DFT results

r2SCAN predicts that Y₄RuIr [#15] has an elastic stiffness constant C11 of 103 GPa, an elastic stiffness constant C12 of 42.9 GPa, an elastic stiffness constant C13 of 48.3 GPa, an elastic stiffness constant C22 of 116 GPa, an elastic stiffness constant C23 of 41.6 GPa and an elastic stiffness constant C33 of 121 GPa.
r2SCAN predicts that Sc₄IrCu₂Ga [#166] has an elastic stiffness constant C11 of 181 GPa, an elastic stiffness constant C12 of 81.9 GPa, an elastic stiffness constant C13 of 63.1 GPa, an elastic stiffness constant C33 of 203 GPa, an elastic stiffness constant C44 of 48.1 GPa and an elastic stiffness constant C14 of -14.7 GPa.
r2SCAN predicts that Sc₂Zr₂N₃ [#12] has an elastic stiffness constant C46 of 10.7 GPa.
r2SCAN gives Hf₄Co₂IrCu [#166] an elastic stiffness constant C11 of 270 GPa, an elastic stiffness constant C12 of 116 GPa, an elastic stiffness constant C13 of 107 GPa, an elastic stiffness constant C33 of 275 GPa, an elastic stiffness constant C44 of 68.3 GPa and an elastic stiffness constant C14 of -8.4 GPa.
r²SCAN+rVV10 gives AcCl₃ [#176] an elastic stiffness constant C11 of 42.8 GPa, an elastic stiffness constant C12 of 19.9 GPa, an elastic stiffness constant C13 of 26.8 GPa, an elastic stiffness constant C33 of 72.2 GPa and an elastic stiffness constant C44 of 25.3 GPa.
r²SCAN+U gives Mn₆O₁₁F [#38] an elastic stiffness constant C11 of 424 GPa, an elastic stiffness constant C12 of 152 GPa, an elastic stiffness constant C13 of 146 GPa, an elastic stiffness constant C22 of 476 GPa, an elastic stiffness constant C23 of 44.2 GPa and an elastic stiffness constant C33 of 424 GPa.
r2SCAN gives SrPd₂Ge₂ [#139] an elastic stiffness constant C11 of 143 GPa, an elastic stiffness constant C12 of 41.1 GPa, an elastic stiffness constant C13 of 67.2 GPa, an elastic stiffness constant C33 of 115 GPa, an elastic stiffness constant C44 of 39.7 GPa and an elastic stiffness constant C66 of 24.3 GPa.
r2SCAN gives SrPd2InGe [P4/nmm] an elastic stiffness constant C11 of 116 GPa, an elastic stiffness constant C12 of 53.1 GPa, an elastic stiffness constant C13 of 80.0 GPa, an elastic stiffness constant C33 of 116 GPa, an elastic stiffness constant C44 of 33.0 GPa and an elastic stiffness constant C66 of 22.6 GPa.
r2SCAN predicts that LaAg₂Ga₂ [#139] has an elastic stiffness constant C11 of 138 GPa, an elastic stiffness constant C12 of 38.4 GPa, an elastic stiffness constant C13 of 71.0 GPa, an elastic stiffness constant C33 of 112 GPa, an elastic stiffness constant C44 of 39.8 GPa and an elastic stiffness constant C66 of 29.3 GPa.
r2SCAN gives CaAg4F6 [P1] an elastic stiffness constant C44 of 14.9 GPa, an elastic stiffness constant C55 of 10.9 GPa, an elastic stiffness constant C66 of 11.1 GPa, an elastic stiffness constant C14 of -6.2 GPa, an elastic stiffness constant C15 of -5.5 GPa and an elastic stiffness constant C16 of -1.7 GPa.
r²SCAN+rVV10 predicts that Ba4PN [P2/m] has an elastic stiffness constant C11 of 41.4 GPa, an elastic stiffness constant C12 of 13.2 GPa, an elastic stiffness constant C13 of 4.2 GPa, an elastic stiffness constant C22 of 36.2 GPa, an elastic stiffness constant C23 of 4.7 GPa and an elastic stiffness constant C33 of 29.9 GPa.
r2SCAN gives Ba₂MgGa [#63] an elastic stiffness constant C44 of 20.9 GPa, an elastic stiffness constant C55 of 7.4 GPa and an elastic stiffness constant C66 of 11.0 GPa.
r²SCAN+rVV10 predicts that C₂H₈Cl₂CuN₄ [#15] has an elastic stiffness constant C44 of 6.9 GPa, an elastic stiffness constant C55 of 6.3 GPa, an elastic stiffness constant C66 of 9.2 GPa, an elastic stiffness constant C15 of -4.0 GPa, an elastic stiffness constant C25 of -3.3 GPa and an elastic stiffness constant C35 of 1.9 GPa.
r2SCAN predicts that Sc₃NiZn₂ [#65] has an elastic stiffness constant C44 of 59.1 GPa, an elastic stiffness constant C55 of 66.8 GPa and an elastic stiffness constant C66 of 25.5 GPa.
r2SCAN gives FeCo₂ [#164] an elastic stiffness constant C11 of 355 GPa, an elastic stiffness constant C12 of 143 GPa, an elastic stiffness constant C13 of 100 GPa, an elastic stiffness constant C33 of 404 GPa, an elastic stiffness constant C44 of 88.5 GPa and an elastic stiffness constant C14 of -35.2 GPa.
r2SCAN predicts that Ti₃Se [#82] has an elastic stiffness constant C11 of 217 GPa, an elastic stiffness constant C12 of 105 GPa, an elastic stiffness constant C13 of 82.9 GPa, an elastic stiffness constant C33 of 250 GPa, an elastic stiffness constant C44 of 54.0 GPa and an elastic stiffness constant C66 of 73.4 GPa.